{"formula": "CaZnPH", "sg": "#166", "case": "(11-20) surface plane, slab thickness = 6.0 Å", "xc": "HSE06", "computed band gap [eV]": 1.74}